When the (1 1 0) face of Hf5CoZn4 [P4/mmm] (9.1 Å film) is calculated with DFT-LDA, the electronic DOS in a window of about ±0.2 eV centered on the Fermi energy is 0.952 states/eV per atom. We ran r²SCAN on the (3 1 1) face of Cu3Au-type PtNi3 (6.5 Å film) and found that its electronic DOS in a window of about ±0.2 eV centered on the Fermi energy is 0.956 states/eV per atom, its spin polarization ratio near the Fermi energy is -70.22 % and its maximum site-projected spin moment is 1.007 μ_B. When the (0 1 0) face of La6GeSe5 [C2/m] (6.4 Å film) is calculated with HISS, the electronic DOS in a window of about ±0.2 eV centered on the Fermi energy is 0.310 states/eV per atom. When the (1 0 0) face of SrMgAg5 [I-4m2] (7.2 Å film) is calculated with r2SCAN+SOC (remark: doubtful), the electronic DOS in a window of about ±0.2 eV centered on the Fermi energy is 0.354 states/eV per atom. When the (1 1 0) face of Nb2MoZn [P4/mmm] (6.9 Å film) is calculated with r²SCAN, the electronic DOS in a window of about ±0.2 eV centered on the Fermi energy is 0.891 states/eV per atom. When the (0 0 1) face of Hf2CrN3 [Immm] (9.2 Å film) is calculated with WC, the electronic DOS in a window of about ±0.2 eV centered on the Fermi energy is 0.439 states/eV per atom, the spin polarization ratio near the Fermi energy is -14.01 % and the maximum site-projected spin moment is 2.366 μ_B. When the (0 1 0) face of V3W2Mo3 [Immm] (10.9 Å film) is calculated with r2SCAN+SOC, the electronic DOS in a window of about ±0.2 eV centered on the Fermi energy is 0.694 states/eV per atom. We ran HSE06+D3(BJ) on a 2D sheet of MoReS3Se [Cm] (1 layer) and found that its electronic DOS in a window of about ±0.2 eV centered on the Fermi energy is 0.411 states/eV per atom. We ran HSE on Co8Sn [I4/mmm] and found that its electronic DOS in a window of about ±0.2 eV centered on the Fermi energy is 0.372 states/eV per atom, its spin polarization ratio near the Fermi energy is -39.05 % and its maximum site-projected spin moment is 1.922 μ_B. We ran TM on LaFeCoB2 [I-4m2] and found that its electronic DOS in a window of about ±0.2 eV centered on the Fermi energy is 0.412 states/eV per atom. When the (11-20) face of Sc2AsTe [R-3m] (13.8 Å film) is calculated with r²SCAN, the electronic DOS in a window of about ±0.2 eV centered on the Fermi energy is 0.517 states/eV per atom. When the (1 1 0) face of Mg2Pd3Zn [P4/mmm] (4.2 Å film) is calculated with WC, the electronic DOS in a window of about ±0.2 eV centered on the Fermi energy is 0.370 states/eV per atom. We ran HSE on a (11-20) thin film of IrCu3Al6 (about 8 Å thick, with Co for the outermost Al) and found that its electronic DOS in a window of about ±0.2 eV centered on the Fermi energy is 0.295 states/eV per atom, its spin polarization ratio near the Fermi energy is -6.34 % and its maximum site-projected spin moment is 2.138 μ_B. We ran GGA-PBEsol on the (0 1 0) face of BaLa5Sb6 [C2/m] (6.9 Å film) and found that its electronic DOS in a window of about ±0.2 eV centered on the Fermi energy is 0.783 states/eV per atom. When the (1 1 0) face of Ni2AgAl3 [P4/mmm] (10.2 Å film) is calculated with HSE (remark: doubtful), the electronic DOS in a window of about ±0.2 eV centered on the Fermi energy is 0.290 states/eV per atom. We ran SG4 on the (11-20) face of Ba3SrPt3 [R-3] (9.3 Å film) and found that its electronic DOS in a window of about ±0.2 eV centered on the Fermi energy is 0.547 states/eV per atom. When the (1 1 0) face of Rh2CuAl [Fm-3m] (10.4 Å film) is calculated with TASK (remark: doubtful), the electronic DOS in a window of about ±0.2 eV centered on the Fermi energy is 0.763 states/eV per atom. When CoAg2Al2 [I4mm] is calculated with r2SCAN+rVV10, the electronic DOS in a window of about ±0.2 eV centered on the Fermi energy is 0.341 states/eV per atom, the spin polarization ratio near the Fermi energy is -17.13 % and the maximum site-projected spin moment is 1.216 μ_B. We ran r²SCAN on the (1 1 0) face of VWGeSi3 [P4mm] (6.8 Å film) and found that its electronic DOS in a window of about ±0.2 eV centered on the Fermi energy is 0.786 states/eV per atom. We ran r2SCAN+SOC on the (1 0 1) face of SrCa2Au3 [P4/mmm] (10.3 Å film) and found that its electronic DOS in a window of about ±0.2 eV centered on the Fermi energy is 0.574 states/eV per atom. When the (11-20) surface of Co2PdNi [P-6m2] (5.1 Å film) is calculated with r²SCAN, the electronic DOS in a window of about ±0.2 eV centered on the Fermi energy is 0.868 states/eV per atom, the spin polarization ratio near the Fermi energy is -66.71 % and the maximum site-projected spin moment is 2.154 μ_B. When Pd3ZnIn2 [P4/mmm] is calculated with r²SCAN, the electronic DOS in a window of about ±0.2 eV centered on the Fermi energy is 0.334 states/eV per atom. When the (110) surface of Mg2AuAg [Fm-3m] (6.9 Å film) is calculated with WC (remark: doubtful), the electronic DOS in a window of about ±0.2 eV centered on the Fermi energy is 0.403 states/eV per atom. We ran vdW-DF2 on a (0001) thin film of Mn2Ga2Sn (about 15 Å thick (on the ordered crystal's own axes), with Al for the outermost Ga) and found that its electronic DOS in a window of about ±0.2 eV centered on the Fermi energy is 0.749 states/eV per atom, its spin polarization ratio near the Fermi energy is -23.12 % and its maximum site-projected spin moment is 2.550 μ_B. When the (1 1 0) face of La2Fe2P2N [C2/m] (10.4 Å film) is calculated with r2SCAN+rVV10, the electronic DOS in a window of about ±0.2 eV centered on the Fermi energy is 0.664 states/eV per atom. When the (1 1 0) face of Sc2PdAg [Fm-3m] (9.4 Å film) is calculated with HSE, the electronic DOS in a window of about ±0.2 eV centered on the Fermi energy is 0.664 states/eV per atom. We ran HSE on Sb4SeTe5 [Imm2] and found that its electronic DOS in a window of about ±0.2 eV centered on the Fermi energy is 0.581 states/eV per atom. We ran HISS+SOC on the (100) surface of Ti2Pt2Pd [P4/mbm] (7.3 Å film) and found that its electronic DOS in a window of about ±0.2 eV centered on the Fermi energy is 0.487 states/eV per atom. When the (10-10) face of Ta2Fe3Ga [P6_3/mmc] (8.3 Å film) is calculated with r²SCAN, the electronic DOS in a window of about ±0.2 eV centered on the Fermi energy is 0.802 states/eV per atom, the spin polarization ratio near the Fermi energy is 16.68 % and the maximum site-projected spin moment is 3.003 μ_B. We ran SOGGA on Mn2AlSi [I4/mmm] and found that its electronic DOS in a window of about ±0.2 eV centered on the Fermi energy is 0.543 states/eV per atom, its average Fermi velocity is 4.818 10⁵ m/s, its spin polarization ratio near the Fermi energy is -38.79 % and its maximum site-projected spin moment is 2.141 μ_B. We ran r2SCAN+rVV10 on the (1 0 0) face of TiNb4 [C2/m] (20.2 Å film) and found that its electronic DOS in a window of about ±0.2 eV centered on the Fermi energy is 1.299 states/eV per atom. We ran WC on the (10-10) face of RuIr [P-3m1] (4.7 Å film) and found that its electronic DOS in a window of about ±0.2 eV centered on the Fermi energy is 1.104 states/eV per atom.